r2SCAN gives In6P5As (No. 25) an electron band mass of 0.06 m_0.
r2SCAN predicts that PbB2ZrS5O (No. 1) has a static dielectric constant ε_0 of 24.7.